{"compound": "ZrFe4Si2", "space_group": "P42/mnm", "system": "(001) surface, 5.5 Å film", "method": "HSE06 hybrid DFT", "density of states within about 0.2 eV of the Fermi energy [states/eV per atom]": 0.337, "spin polarisation of the electronic states near the Fermi level [%]": -10.69, "maximum local spin moment [μB]": 3.096}
{"compound": "intermetallic NbIr2(001)", "space_group": "I41/amd, No. 141", "system": "18.0 Å thick", "method": "DFT (PBEsol)", "density of states within about 0.2 eV of the Fermi energy [states/eV per atom]": 0.635}
{"compound": "intermetallic Rh2AgZn3(110)", "space_group": "P4/mmm, No. 123", "system": "8.6 Å thick", "method": "HSE06 hybrid DFT", "density of states within about 0.2 eV of the Fermi energy [states/eV per atom]": 0.310}
{"compound": "intermetallic MgCoGa2(010)", "space_group": "P21/c, No. 14", "system": "3.6 Å thick", "method": "r2SCAN meta-GGA", "remark": "doubtful: the average over energy may be far from the value at the Fermi level itself, and can even change the other way", "density of states within about 0.2 eV of the Fermi energy [states/eV per atom]": 0.487}
{"compound": "Ti2VC3", "space_group": "I4/mmm", "system": "(100) surface, 4.5 Å film", "method": "DFT (PBEsol)", "remark": "doubtful", "density of states within about 0.2 eV of the Fermi energy [states/eV per atom]": 0.465}
{"compound": "intermetallic BaIrPdIn2(100)", "space_group": "P4/nmm, No. 129", "system": "9.3 Å thick", "method": "DFT (PBEsol)", "density of states within about 0.2 eV of the Fermi energy [states/eV per atom]": 0.604}
{"compound": "MoCS(010)", "space_group": "Cmc21, No. 36", "system": "15.1 Å thick", "method": "DFT (PBEsol)", "density of states within about 0.2 eV of the Fermi energy [states/eV per atom]": 0.486}
{"compound": "TaRh", "space_group": "P4/nmm", "system": "(001) surface, 6.0 Å film", "method": "r2SCAN-L", "remark": "doubtful", "density of states within about 0.2 eV of the Fermi energy [states/eV per atom]": 1.214}
{"compound": "IrPt3Sb8 (iridium platinum antimonide)", "space_group": "R-3, No. 148", "system": "(0001) face, 7.5 Å thick", "method": "r2SCAN+rVV10+SOC", "density of states within about 0.2 eV of the Fermi energy [states/eV per atom]": 0.545}
{"compound": "intermetallic HfTiNbPd", "space_group": "P4mm, No. 99", "method": "HSE06 hybrid DFT", "density of states within about 0.2 eV of the Fermi energy [states/eV per atom]": 0.665, "⟨vF⟩ [10⁵ m/s]": 5.192}
{"compound": "MnAsSe4", "space_group": "C2/m, No. 12", "method": "r2SCAN+rVV10", "density of states within about 0.2 eV of the Fermi energy [states/eV per atom]": 0.320, "spin polarisation of the electronic states near the Fermi level [%]": -0.93, "maximum local spin moment [μB]": 3.272}
{"compound": "intermetallic Ba2PtCuZn6(11-20)", "space_group": "R-3m, No. 166", "system": "9.9 Å thick", "method": "HSE12s", "density of states within about 0.2 eV of the Fermi energy [states/eV per atom]": 0.428}